Computed values

formula	symmetry	method	result
NiAuSn2	P-3m1	DFT-r2SCAN	plasma frequency 6.37 eV; rms Fermi velocity 7.72 ×10⁵ m/s; resistivity times mean free path 10.7 ×10⁻¹⁶ Ω m²; lowest plasma frequency 4.89 eV; highest plasma frequency 7.00 eV; resistivity times mean free path along best axis 9.22 ×10⁻¹⁶ Ω m²
NbMnPt6	#123	DFT-r2SCAN	mean Bader charge (Nb) 1.76 e; mean Bader charge (Mn) 1.10 e; mean Bader charge (Pt) -0.48 e